Simulation summary

Task: estimate the DFT-r2SCAN result for the (112) surface of Au7ZnAl2 (I4/mmm).
Answer: work function Φ 4.70 eV

Q: What does DFT-r2SCAN give for LiAu₂Cd(112) (I4̄m2, no. 119)?
A: The work function Φ is 4.29 eV.

Task: estimate the DFT-PBEsol result for the (211) surface of Ta6AlSb (Pm-3).
Answer: work function Φ 3.99 eV

Q: What does DFT-r2SCAN give for full-Heusler Co₂FeGa(110)?
A: The work function Φ is 4.69 eV.

Q: What does DFT-r2SCAN give for ZrIrSi(201) (Pnma, no. 62)?
A: The work function Φ is 4.02 eV.

Task: estimate the DFT-r2SCAN result for VPt₈(301) (I4/mmm, no. 139).
Answer: work function Φ 5.46 eV

Q: What does DFT-r2SCAN give for Gd₃Pd₄Zn₄(121) (Immm, no. 71)?
A: The work function Φ is 3.78 eV.

Task: estimate the DFT-r2SCAN result for the (11-22) surface of TmPt2B (P6222).
Answer: work function Φ 4.27 eV

Task: estimate the DFT-r2SCAN result for Ni₇Pd(110) (Fm3̄m, no. 225).
Answer: work function Φ 4.52 eV

Task: estimate the DFT-r2SCAN result for NbCu₂(213̄0) (P6/mmm, no. 191).
Answer: work function Φ 4.96 eV

Task: estimate the DFT-r2SCAN result for the (201) surface of LaTi2Pd2 (C2/m).
Answer: work function Φ 3.48 eV

Task: estimate the DFT-r2SCAN result for the (010) surface of HfVW (Imma).
Answer: work function Φ 3.82 eV

Task: estimate the DFT-r2SCAN result for FeCoB(021) (Fmmm, no. 69).
Answer: work function Φ 4.58 eV

Q: What does r²SCAN+rVV10 give for the (10-12) surface of Sc2SnN (P63/mmc)?
A: The work function Φ is 3.33 eV.

Q: What does DFT-r2SCAN give for YTaN₂(012) (Pnma, no. 62)?
A: The work function Φ is 2.77 eV.

Task: estimate the DFT-r2SCAN result for the (010) surface of CaRh5P3 (Cmcm).
Answer: work function Φ 4.57 eV